First-principles data

[ωB97X-D3(BJ)] intermediate in the gas-phase exchange of ligands between VOCl₃ and AlI₃ to give VOCl₂I and AlClI₂, singlet spin state, old bonds retained alongside the new: S − ΣS(free reactants) at 298 K, 1 bar = -168.9 J/(mol K), Hirshfeld fragment charge (first reactant) = -0.04 e
[ωB97X-D3(BJ)] the reactant complex of the gas-phase protolysis MoOF4 + H2O2 → MoO(OOH)F3 + HF, singlet: S − ΣS(free reactants) at 298 K, 1 bar = -147.5 J/(mol K), Hirshfeld fragment charge (first reactant) = -0.11 e
[ωB97X-D3(BJ)] reactant complex for gas-phase oxidative addition of HI to CoCl₂ to give CoHCl₂I, quartet PES: S − ΣS(free reactants) at 298 K, 1 bar = -102.5 J/(mol K), Hirshfeld fragment charge (first reactant) = -0.27 e, net spin population on the first reactant fragment = 2.92
[ωB97X-D3(BJ)] intermediate of the gas-phase ligand exchange Rh(hfac)(CO)2 + Si2H6 → RhH(CO)2 + CF3C(O)CHC(CF3)OSiH2SiH3, singlet, whose only reacting bonds are the old Rh-O and the new Rh-H; hfac: hexafluoroacetylacetonate: S − ΣS(free reactants) at 298 K, 1 bar = -160.1 J/(mol K), Rh–Si bond length (additional bond between the reactants) = 2.34 Å, Rh-Si MBO (additional reactant–reactant bond) = 0.89, Hirshfeld fragment charge (first reactant) = 0.14 e
[ωB97X-D3(BJ)] product complex (PC) for RhCl(CO)₂ + HBr → RhBr(CO)₂ + HCl (protolysis, gas phase), multiplicity: singlet: S − ΣS(free reactants) at 298 K, 1 bar = -143.5 J/(mol K), Hirshfeld fragment charge (first reactant) = 0.17 e
[ωB97X-D3(BJ)] the product complex of the gas-phase ligand exchange HfH(CH3O)3 + AlH3 → HfH2(CH3O)2 + AlH2(CH3O), singlet: S − ΣS(free reactants) at 298 K, 1 bar = -164.5 J/(mol K), O–Al bond length (additional bond between the reactants) = 1.85 Å, O-Al MBO (additional reactant–reactant bond) = 0.61, Hirshfeld fragment charge (first reactant) = 0.16 e
[ωB97X-D3(BJ)] intermediate of the gas-phase ligand exchange PtH(CH3)2Cp + AlH3 → PtH2(CH3)Cp + AlH2(CH3), singlet spin state, old bonds retained alongside the new: S − ΣS(free reactants) at 298 K, 1 bar = -156.5 J/(mol K), Pt–Al bond length (additional bond between the reactants) = 2.50 Å, Pt-Al MBO (additional reactant–reactant bond) = 0.45, H–Al bond length (additional bond between the reactants) = 1.98 Å, H-Al MBO (additional reactant–reactant bond) = 0.15, Hirshfeld fragment charge (first reactant) = 0.10 e
[ωB97X-D3(BJ)] product adduct in the gas-phase ligand-exchange reaction of RuOF₄ with AlH(CH₃)₂ to give RuH(O)F₃ and Al(CH₃)₂F, multiplicity: singlet: S − ΣS(free reactants) at 298 K, 1 bar = -165.7 J/(mol K), F–Al bond length (additional bond between the reactants) = 1.85 Å, F-Al MBO (additional reactant–reactant bond) = 0.50, Hirshfeld fragment charge (first reactant) = -0.15 e
[ωB97X-D3(BJ) (ωB97X-V for some structures)] reactant complex of the gas-phase ligand exchange Mo(N(CH3)2)4 + Al(CH3)3 → Mo(N(CH3)2)3(CH3) + Al(N(CH3)2)(CH3)2, multiplicity: singlet (remark: spin-contaminated): S − ΣS(free reactants) at 298 K, 1 bar = -220.0 J/(mol K)
[ωB97X-D3(BJ) (ωB97X-V for some structures)] pre-reactive complex of the abstraction CoH(PF₃)₄ + H → Co(PF₃)₄ + H₂ in the gas phase, spin multiplicity 2: S − ΣS(free reactants) at 298 K, 1 bar = -56.7 J/(mol K)
[ωB97X-D3(BJ)] reactant complex (RC) of the protolysis MoCl₄(g) + H₂O₂(g) → Mo(OOH)Cl₃(g) + HCl(g), spin multiplicity 3: S − ΣS(free reactants) at 298 K, 1 bar = -149.0 J/(mol K), Hirshfeld fragment charge (first reactant) = -0.12 e, net spin population on the first reactant fragment = 1.97
[ωB97X-D3(BJ)] the product complex of the gas-phase protolysis Ta(CH3O)4(OH) + H2O → Ta(CH3O)3(OH)2 + CH3OH, singlet: S − ΣS(free reactants) at 298 K, 1 bar = -149.3 J/(mol K), Hirshfeld fragment charge (first reactant) = 0.06 e
[ωB97X-D3(BJ)] product complex of the gas-phase ligand exchange Rh(hfac)(CO)2 + BH3 → RhH(CO)2 + BH2OC(CF3)(CHC(CF3)(O)), singlet; hfac: hexafluoroacetylacetonate: S − ΣS(free reactants) at 298 K, 1 bar = -153.6 J/(mol K), Hirshfeld fragment charge (first reactant) = 0.17 e
[ωB97X-D3(BJ)] the reactant complex of the gas-phase ligand exchange Ti(CH3)Cl3 + AlI3 → TiCl3I + Al(CH3)I2, singlet: S − ΣS(free reactants) at 298 K, 1 bar = -170.7 J/(mol K), Cl–Al bond length (additional bond between the reactants) = 2.21 Å, Cl-Al MBO (additional reactant–reactant bond) = 0.78, Hirshfeld fragment charge (first reactant) = 0.01 e
[ωB97X-D3(BJ)] intermediate of the gas-phase silylation Ta((CH3)3CN)(N(CH3)2)3 + SiHCl3 → Ta((CH3)3CN)(N(CH3)2)2(SiCl3) + HN(CH3)2, singlet electronic state, Ta still bonded to N and H newly bonded to N, no other reacting bonds present: S − ΣS(free reactants) at 298 K, 1 bar = -194.7 J/(mol K), d(Ta–Cl) of the shorter extra bond linking the two reactants = 2.68 Å, bond order (Mayer) of the shorter extra tantalum–chlorine bond joining the two reactants = 0.41, Ta–Cl bond length for the longer additional bond between the two reactants = 2.80 Å, Mayer bond order of the longer additional Ta-Cl bond between the two reactants = 0.37, Hirshfeld fragment charge (first reactant) = 0.12 e
[ωB97X-D3(BJ)] product complex (PC) for RuCl₂(CO)₃ + HI → RuClI(CO)₃ + HCl (protolysis, gas phase), multiplicity: singlet: S − ΣS(free reactants) at 298 K, 1 bar = -145.1 J/(mol K), Cl–H bond length (additional bond between the reactants) = 2.04 Å, Cl-H MBO (additional reactant–reactant bond) = 0.15, Hirshfeld fragment charge (first reactant) = 0.14 e
[ωB97X-D3(BJ)] product adduct in the gas-phase ligand-exchange reaction of SiHCl₃ with Ga(CH₃)₃ to give SiHCl₂CH₃ and Ga(CH₃)₂Cl, multiplicity: singlet: S − ΣS(free reactants) at 298 K, 1 bar = -155.0 J/(mol K), Cl–Ga bond length (additional bond between the reactants) = 2.70 Å, Cl-Ga MBO (additional reactant–reactant bond) = 0.21, Hirshfeld fragment charge (first reactant) = -0.11 e